When the (10-10) surface of YPo (space group Fm-3m) (6.3 Å film) is calculated with DFT-r2SCAN, the work function Φ is 3.28 eV. When an As atom occupying a S lattice site (site 6 of 7) in a sheet of Hf5S7Se3 (site fraction 1/14) is calculated with DFT-HSE06 (remark: doubtful), the work function Φ is 6.41 eV.